Calculated properties

Formula & Theory & d$_{TS}$(ad–Rh), shortest, lowest-barrier hop [Å] & Δz from the clean surface's topmost atom, at the saddle point of the hop with the lowest activation energy [Å] & q$_{Bader}$(TS), lowest-barrier hop [e] & Magnitude of the adatom's Hirshfeld magnetic moment (spin only) at the easiest hop's transition state [μB] \\
\hline
C monomer on Rh(111) & PBEsol & 1.81 & 1.14 & -0.34 & 0.00 \\